| Compound | Space group | System | Method | Remark | Result |
|---|---|---|---|---|---|
| KGaGeSe3S | P1 | - | PBEsol | - | m_e* 0.37 m₀ |
| trigonal Al2B6N5P3 | P3m1, No. 156 | under biaxial strain of -3% in the (0001) plane | r2SCAN | without LO-TO splitting | highest phonon wavenumber at q = 0 (without LO–TO splitting) 1079 cm⁻¹ |